Computed values

With PET-OMAD-S (machine-learned potential), we obtain for tetragonal Ga3InP2As2 in P-4m2 (remark: without LO-TO splitting) a maximum zone-center phonon frequency (no LO-TO splitting) of 340 cm⁻¹.